Computed values

formula & system & functional & remark & result \\
\hline
reaction cyclo[CH2CHCHCHCHCH]* → C6H6* + H* on Si/Ti-terminated C54-TiSi2(131) (axes a < b < c) & - & optB88-vdW//rev-vdW-DF2 & the same calculation in rev-vdW-DF2 missed its lab check & activation barrier from the adsorbed reactant 0.69 eV \\
hydroxylated rutile SnO₂(110) with 4.7 terminal and 4.7 bridging OH groups per nm² & reaction O-H* + Sn(OMe)4 → O-Sn(OMe)3* + MeOH (first ligand exchange), periodic surface cell, 1.29 nm² & r2SCAN+rVV10 & not checked against measurements; other bonds change too; sensitive to the slab's thickness & adsorption energy before reaction (negative if bound) -1.99 eV; reaction energy (from the separated reactants to the separated products) -0.79 eV; reaction energy (from the separated reactants to the adsorbed products, before desorption) -1.52 eV; desorption energy of the gaseous product 0.74 eV \\
OH-terminated m-ZrO₂(1̄11) (4.5 bridging OH nm⁻²) & C atom (bonded to H, 2 C and Pt, and to Zr of the surface) of intact adsorbed Pt(MeCp)Me3, surface coverage 0.75 nm⁻² & r2SCAN ΔSCF on r2SCAN+rVV10 geometries & its lab check passed, but had no case like this & core-level C 1s binding energy (from the vacuum level of the adsorbate-free surface, calibrated to one measured line) 289.19 eV \\
yttrium-doped P6₃mc GaN with 1.39% substitution on the gallium sublattice (6.1×10²⁰ dopant atoms/cm³) & periodic charge-neutral doping, pristine r2SCAN lattice constants, SOC not included & TASK on r2SCAN geometries & not checked against measurements & shift of the valence band edge on doping (aligned at the host's cores) -0.021 eV; spectral weight kept by the valence band edge 99 %; share of the valence band edge on Y 0.4 %; shift of the conduction band edge on doping (aligned at the host's cores) 0.029 eV; spectral weight kept by the conduction band edge 98 %; share of the conduction band edge on Y 0.4 % \\
GaN (wurtzite), In content 16.7% of cation sites & (0001)-oriented film at +3% epitaxial strain, biaxial, one Ga₄₀In₈N₄₈ special quasirandom structure, uniform switching through the hexagonal layered (h-BN-type) phase & HSE06 on r2SCAN+rVV10 geometries & not checked against measurements & switching barrier 421.7 meV per formula unit \\
GaN & zinc-calcium pair (Zn_{Ga}–Ca_{Ga}), energetically preferred configuration in each charge state & DD-r2SCAN & not checked against measurements & lowest principal value of the elastic dipole (positive if it expands the crystal) (charge -1, Fermi level at the valence band top) 14.2 eV; middle principal value of the elastic dipole (positive if it expands the crystal) (charge -1, Fermi level at the valence band top) 17.2 eV; highest principal value of the elastic dipole (positive if it expands the crystal) (charge -1, Fermi level at the valence band top) 17.6 eV \\
amorphous InGaZnO_x (In/Ga/Zn molar ratio 10/1/1) & O atom (bonded to 2 In and 1 Ga; to 3 In and 1 Ga without the defect; 1.56 Å from the defect) at an O vacancy (charge +2; the missing O was bonded to 2 In and 1 Ga; nearest metals Ga at 1.3 Å, In at 2.4 Å, In at 2.5 Å, Zn at 2.9 Å and In at 3.3 Å) & LAK on r2SCAN geometries & such values missed their lab check; a learned potential made the glass; includes a lasting rearrangement of the glass & quadrupole coupling C_Q of ¹⁷O 3.87 MHz \\
the aqueous cleavage of the Ge-O bond of Ge(GeH3)3-OH (a cluster model of germanium) by HCl & 3 further explicit waters, etchant at 1 mol/L, its parts already together, direct path with no adduct & ωB97M-V/SMD//B3LYP-D4 & this method missed its lab check; a deeper minimum may come first, from which it would be higher & gas-phase electronic part of the Gibbs energy barrier at 25 °C -45.1 kJ/mol; continuum solvation part of the Gibbs energy barrier at 25 °C 14.5 kJ/mol; zero-point part of the Gibbs energy barrier at 25 °C 0.1 kJ/mol; thermal enthalpy part of the Gibbs energy barrier at 25 °C 0.9 kJ/mol; entropic (-TΔS) part of the Gibbs energy barrier at 25 °C 53.6 kJ/mol \\